Computed values

an unsupported 3-cation-layer ZrO2 (111) slab cleaved from the centrosymmetric orthorhombic Pbcn phase (indexed on a 5.0 × 5.6 × 5.2 Å cell, bare) was studied in r²SCAN+rVV10 (remark: not checked against measurements; the Pbcn crystal isn't quite a minimum; the film left that phase as it relaxed, and what it became depends on the search), where its mean bond length in cation layer 1 (counted from the surface, mean of both faces) equals 2.106 Å and its mean bond length in cation layer 2 (counted from the surface, mean of both faces) equals 2.127 Å.
Within r²SCAN+rVV10, an isolated slab with 5 metal-atom layers built from bulk P42/nmc HfO2 in the (101) orientation (indexed on a 3.6 × 3.6 × 5.2 Å cell, with 4 × (O replaced by 2 F) on each face per 45 Å² cell) (remark: not checked against measurements; it may have no barrier to the lower form; only metastable) is found to have a mean bond length in cation layer 1 (counted from the surface, mean of both faces) of 2.089 Å, a mean bond length in cation layer 2 (counted from the surface, mean of both faces) of 2.111 Å and a mean bond length in cation layer 3 (counted from the surface, mean of both faces) of 2.133 Å.
Within r²SCAN+rVV10, a free-standing (101) slab of polar orthorhombic (Pca21) Hf0.5Zr0.5O2 with 3 cation layers (polar axis c, Hf and Zr in alternate planes, bare, faces named by its polarization as cut) (remark: not checked against measurements; the film left that phase as it relaxed, and what it became depends on the search) is found to have a mean bond length in cation layer 1 (counted from the polarization's positive face) of 2.054 Å, a mean bond length in cation layer 2 (counted from the polarization's positive face) of 2.090 Å and a mean bond length in cation layer 3 (counted from the polarization's positive face) of 2.058 Å.